Simulation summary

According to MACE-MPA-0 (machine-learned potential), L12 TiZn3 (space group Pm-3m) (remark: without LO-TO splitting) has a highest-frequency Γ mode without LO–TO splitting of 222 1/cm.

At the PET-OMAD-S+D3(BJ) (machine-learned potential) level, Li3As (trilithium arsenide) (space group P6/mmm) shows an elastic constant C44 of 1.48 GPa and a νH of 0.296.

At the DFT (PBEsol) level, Ce2HfO6 (space group P-3m1) (remark: doubtful) shows an avg. NN distance rNN of 2.238 Å.

According to DFT (PBEsol), GeSc2Se2Te2 (space group I-4m2) ((001) in-plane biaxial strain of +0.75%) has a (001) out-of-plane strain of -0.139 %.

According to GW (G0W0 from LDA), HfSSe (space group P2/m) (ε_[001] = +0.5%, uniaxial) has a calculated Eg (direct) of 1.165 eV.

At the MACE-MPA-0 (machine-learned potential) level, B3P2As (space group Cm) (remark: without LO-TO splitting) shows a highest-frequency Γ mode without LO–TO splitting of 583 1/cm.

According to DFT (PBE), cubic titanium(IV) carbide ((001) in-plane biaxial strain of +0.75%) (remark: without LO-TO splitting) has a highest-frequency Γ mode without LO–TO splitting of 519 1/cm.

According to r2SCAN+D3(BJ), a sheet of In6Se5S (+1% uniaxial strain along a shortest lattice vector) has a CBM depth below vacuum of 4.29 eV.